formula; symmetry; theory; remark; result
Ag2SiO3; P2_12_12_1; r²SCAN + SOC; The undoped crystal's own electrons and holes change the coefficient by 10 μV/K or more up to 10¹⁹ per cm³ at 900 K, and the second set's often at heavier doping and lower temperature too. Those values, of which some even have their sign reversed, hang on the gap, and on giving electrons and holes the same relaxation time. r2SCAN usually makes a gap too narrow. HSE06 gives these bands a gap of 2.00 eV; "intrinsic a-axis conductivity per unit relaxation time (σ_a/τ) at T = 600 K 0.00057 ×10¹⁸ per Ω m s; intrinsic a-axis conductivity per unit relaxation time (σ_a/τ) at T = 900 K 0.026 ×10¹⁸ per Ω m s; intrinsic b-axis conductivity normalised by the relaxation time τ at 600 K 0.00045 ×10¹⁸ per Ω m s; intrinsic b-axis conductivity normalised by the relaxation time τ at 900 K 0.021 ×10¹⁸ per Ω m s; c-axis electrical conductivity per relaxation time σ/τ of the undoped material at 600 K 0.00059 ×10¹⁸ per Ω m s; c-axis electrical conductivity per relaxation time σ/τ of the undoped material at 900 K 0.028 ×10¹⁸ per Ω m s"
MgZrN2; R-3m; r²SCAN + SOC; -; intrinsic electrical conductivity divided by the relaxation time at 900 K 0.0025 ×10¹⁸ per Ω m s
NbSiAs; P4/nmm; HSE06 + SOC; -; "intrinsic a-axis conductivity per unit relaxation time (σ_a/τ) at T = 300 K 92 ×10¹⁸ per Ω m s; intrinsic a-axis conductivity per unit relaxation time (σ_a/τ) at T = 600 K 100 ×10¹⁸ per Ω m s; intrinsic a-axis conductivity per unit relaxation time (σ_a/τ) at T = 900 K 110 ×10¹⁸ per Ω m s; c-axis electrical conductivity per relaxation time σ/τ of the undoped material at 300 K 67 ×10¹⁸ per Ω m s; c-axis electrical conductivity per relaxation time σ/τ of the undoped material at 600 K 79 ×10¹⁸ per Ω m s; c-axis electrical conductivity per relaxation time σ/τ of the undoped material at 900 K 88 ×10¹⁸ per Ω m s"
Sr2Ca3Sb4; P21/c; HSE06 + SOC; -; "intrinsic electrical conductivity divided by the relaxation time at 300 K 0.00037 ×10¹⁸ per Ω m s; intrinsic electrical conductivity divided by the relaxation time at 600 K 0.13 ×10¹⁸ per Ω m s; intrinsic electrical conductivity divided by the relaxation time at 900 K 1.1 ×10¹⁸ per Ω m s"